formula & space group & functional & energy above hull [meV/atom] & cohesive energy [eV/atom] & density [g/cm³] & formation energy with spin-orbit coupling [eV/atom] \\
\hline
Li3Y3TiTe8 & R-3m & r²SCAN+rVV10 & 44 & 4.20 & 5.15 & -1.340 \\